Simulation summary

Formula & Symmetry & Theory & Remark & Mixing enthalpy with respect to Immm Sc$_{2}$ZrPt$_{3}$ and Immm Sc$_{2}$ZrPd$_{3}$ [meV/atom] \\
\hline
Sc2ZrPd2Pt & Immm & WC & doubtful: it includes the strain energy of another functional's geometry & 7.182 \\